DFT results

When the reaction Sc(C2H4)Cp2* → ScCp2* + C2H4* on Al/Sc-terminated Al3Sc(111) is calculated with r²SCAN+rVV10//rev-vdW-DF2 (remark: this method puts whole depositions too far uphill), the reaction energy for separately adsorbed reactants and products is -0.43 eV. When the reaction C4H12NSi* + H2 → C4H13NSi + H* at a full inhibitor layer of bis(dimethylamino)dimethylsilane (bound by SiMe2(NMe2)2 + H* → SiC4H12N* + C2H7N; 2.3 per nm²) on hydroxylated monoclinic ZrO2(-111) facet bearing 4.5 bridging OH groups per square nanometer (1.33 nm² cell) is calculated with r²SCAN+rVV10 (remark: this method missed its lab check on layers' densities and losses), the overall energy change of reaction from isolated reactants to isolated products is 2.15 eV.